Simulation summary

Task: estimate the r²SCAN+rVV10 result for bare Mo(110) (1.54 nm² cell).
Answer: work function 4.75 eV

Task: estimate the rev-vdW-DF2 result for 1,3-cyclohexadiene adsorbed on Rh(211) (1.78 nm² cell, chd: 1,3-cyclohexadiene) (remark: lies above a mixture of thinner and denser layers in rev-vdW-DF2).
Answer: Φ at 2.8 adsorbates per nm² 3.67 eV and average Bader charge per adsorbate at a coverage of 2.8 nm⁻² -0.20 e

Q: What does rev-vdW-DF2 give for an adlayer of atomic P on Co/Si-terminated CoSi2(110) (1.21 nm² cell) (remark: lies above a mixture of thinner and denser layers in rev-vdW-DF2)?
A: The Φ at 7.4 adsorbates per nm² is 5.33 eV and the average Bader charge per adsorbate at a coverage of 7.4 nm⁻² is -0.45 e.

Task: estimate the r²SCAN on rescaled PBEsol geometries result for a free-standing 2.94 nm thick (100) film of Pt [Fm-3m] (15 atomic layers) (remark: this method missed its lab check on elements' work functions).
Answer: work function 5.76 eV

Q: What does r²SCAN+rVV10 give for pseudomorphic hafnium on a single layer of MoS2 (2 monolayers)?
A: The work function Φ is 4.26 eV, the closest film–substrate contact to S, first film layer is 2.57 Å, the abs(m_s) per atom in the topmost layer, Hirshfeld partitioning is 0.98 μ_B and the E_d − E_F of the surface layer is 1.75 eV.

Task: estimate the RPBE//r²SCAN+rVV10 result for N/Cu(110) with 2.8 N atoms nm⁻² adsorbed on the originally clean surface (0.72 nm² cell) (remark: r2SCAN+rVV10 missed its lab check on level shifts).
Answer: work function 4.37 eV and ΔΦ relative to the unmodified surface 0.07 eV

Task: estimate the r2SCAN result for a free-standing (100) slab, 1.73 nm thick, of Ir [Fm-3m] (9 atomic layers) (remark: this method missed its lab check on elements' work functions).
Answer: work function 5.65 eV

Task: estimate the rev-vdW-DF2 result for NH2 adsorbed on Si-terminated tetragonal MoSi2(112) (1.24 nm² cell) (remark: the surface itself rearranges; at best metastable in rev-vdW-DF2).
Answer: Φ at 16.9 adsorbates per nm² 2.26 eV, average Bader charge per adsorbate at a coverage of 16.9 nm⁻² -0.78 e, Φ at 17.7 adsorbates per nm² 1.99 eV and average Bader charge per adsorbate at a coverage of 17.7 nm⁻² -0.79 e

Task: estimate the rev-vdW-DF2 result for an adlayer of CH3O on Si-terminated TaSi2(10-12) (1.53 nm² cell) (remark: the surface itself rearranges).
Answer: Φ at 9.2 adsorbates per nm² 2.72 eV and average Bader charge per adsorbate at a coverage of 9.2 nm⁻² -0.82 e

Task: estimate the r2SCAN result for a free-standing (100) slab, 1.12 nm thick, of PtSi [Pnma] (16 atomic layers, both faces Si-terminated and cut 0.96 Å above the next Pt layer) (remark: this method missed its lab check on elements' work functions).
Answer: work function 5.01 eV

Q: What does RPBE//r²SCAN+rVV10 give for O/Al(111) with 4.8 O atoms nm⁻² adsorbed on the originally clean surface (0.83 nm² cell) (remark: r2SCAN+rVV10 missed its lab check on level shifts)?
A: The work function is 4.00 eV and the ΔΦ relative to the unmodified surface is -0.02 eV.

Task: estimate the r2SCAN result for a free-standing 1.2 nm diameter [110] nanowire of PtAl [P213] (54 atoms per repeat, as Al27Pt27) (remark: this method missed its lab check on elements' work functions).
Answer: work function 4.66 eV